DFT results

Q: What does GGA-PBEsol give for SrAgI$_5$Br (P1, No. 1)?
A: The volume is 40.4 Å^3/atom.